Calculated properties

Within PBEsol, the (0001) surface plane of α-quartz SiO2 (#154) (5.5 Å film) is found to have an electron affinity of 4.74 eV. Measurements on SiO2 (phase not stated) find an electron affinity of 0.9 eV.

The (100) surface plane of Ba2CdAs2 (#36) (6.8 Å film) was studied in PBEsol, where its electron affinity equals 2.80 eV.

The (0001) surface plane of beta-Sn3N4 (5.2 Å film) was studied in PBEsol, where its electron affinity equals 5.63 eV.

Within PBE+D3(BJ), the (110) surface of CsCl-type CsBr (Pm-3m) (9.0 Å film) is found to have an electron affinity of 1.09 eV.